First-principles data

Q: What does r²SCAN give for a Zn atom (bonded to 5 O; 3.04 Å from the defect) at interstitial H (charge -1; as a hydroxyl; nearest metals Zn at 2.3 Å, Zn at 2.5 Å, In at 2.6 Å, In at 2.6 Å and Ga at 3.0 Å) in non-crystalline InGaZnO4 formed by cooling at 3 kelvin per picosecond (remark: not checked against measurements; a learned potential made the glass; it may ionize in a larger cell; metals trap two of the electrons, and in HSE06 such forms are almost never as stable as charge +1; without the cell's charged background, about 0.2 eV higher per unit of positive charge; with the core hole its sign may differ)?
A: The Zn 1s XPS binding energy shift (initial-state approximation) referenced to the mean of all Zn sites in the defect-free film is -0.41 eV and the initial-state Zn 1s core-level binding energy shift relative to the same atom in the defect-free structure is -0.14 eV.